{"compound": "CaSnSiO5", "space_group": "C2/c", "method": "r2SCANh", "formation energy from the elements [eV per atom]": -2.77}
{"compound": "Sc2GaC", "space_group": "P63/mmc", "method": "r²SCAN", "formation energy from the elements [eV per atom]": -0.62}